DFT results

With r2SCAN meta-GGA, we obtain for Fe₅Sn in C2/m, #12 an average volume per atom of 13 Å³ per atom.

Calculations on AuGe₄Te₅ in I4/mmm, #139 with r2SCAN+rVV10 yield an average volume per atom of 25 Å³ per atom.

Calculations on Mg₂PdAl in P6₃/mmc, #194 with r2SCAN meta-GGA yield an average volume per atom of 18 Å³ per atom.

Calculations on TiAgAuIn in I-4m2, #119 with r2SCAN meta-GGA yield an average volume per atom of 18 Å³ per atom.

Calculations on Sr₂RhPdBi₄ in Amm2, #38 with r2SCAN+rVV10 yield an average volume per atom of 29 Å³ per atom.

With r2SCAN meta-GGA, we obtain for Y₃ScIr₈ in R3m, #160 an average volume per atom of 18 Å³ per atom.

With r2SCAN+rVV10, we obtain for GaSb in P42/mnm an average volume per atom of 30 Å³ per atom.

Calculations on Cs2AlTe3O12 in R-3m with r2SCAN meta-GGA yield an average volume per atom of 14 Å³ per atom.

Calculations on CaFeV(P2O7)2 in P1 with r2SCAN+U yield an average volume per atom of 13 Å³ per atom.

Calculations on Pr2Sc3Si4 in Pnma with r2SCAN meta-GGA yield an average volume per atom of 22 Å³ per atom.

With r2SCAN+U, we obtain for CsPu₂F₇ in Cmmm, #65 an average volume per atom of 20 Å³ per atom.

With r2SCAN meta-GGA, we obtain for GdYPt₂Ga₄ in Amm2, #38 an average volume per atom of 18 Å³ per atom.